Computed values

| compound | space group | case | functional | remark | result |
|---|---|---|---|---|---|
| AuCu3Hg4 | P4/mmm, #123 | - | r²SCAN+SOC | - | electronic DOS in a window of about ±0.2 eV centered on the Fermi energy 0.273 states/eV per atom |
| NbNiB | P-62m, #189 | - | HSE06 | doubtful: the average over energy may be far from the value at the Fermi level itself, and can even change the other way | electronic DOS in a window of about ±0.2 eV centered on the Fermi energy 0.194 states/eV per atom |
| RhPt3Zn4 | P4/mmm, #123 | +3% shear strain between [100] and [001] | GAM | - | electronic DOS in a window of about ±0.2 eV centered on the Fermi energy 0.223 states/eV per atom; total energy per atom referenced to zero strain 4.965 meV per atom; τ_shear 3.635 GPa |
| MoCu6Zn | P4/mmm, #123 | - | r2SCAN | - | electronic DOS in a window of about ±0.2 eV centered on the Fermi energy 0.671 states/eV per atom |
| TaAu3 | P4/mmm, #123 | - | SCAN | - | electronic DOS in a window of about ±0.2 eV centered on the Fermi energy 0.483 states/eV per atom; ⟨vF⟩ 7.235 10⁵ m/s |
| LaYNiCu | Amm2, #38 | - | HSE06 | - | electronic DOS in a window of about ±0.2 eV centered on the Fermi energy 0.689 states/eV per atom |
| rock-salt tantalum(IV) carbide | - | -1.5% biaxial strain in the (110) plane, other dimensions held | PBEsol | - | electronic DOS in a window of about ±0.2 eV centered on the Fermi energy 0.298 states/eV per atom; ⟨vF⟩ 9.777 10⁵ m/s; total energy per atom referenced to zero strain 12.97 meV per atom; average in-plane stress (σxx + σyy)/2 (tensile > 0) -13.25 GPa |
| TiPdGeSi | Pmn2_1, #31 | - | HSE06 | - | electronic DOS in a window of about ±0.2 eV centered on the Fermi energy 0.349 states/eV per atom; GH 59.76 GPa; polycrystalline Young's modulus (Hill) 156.2 GPa; ν_VRH 0.307; longitudinal wave speed cL in a polycrystal 5.680 km/s; polycrystalline transverse sound velocity 2.998 km/s |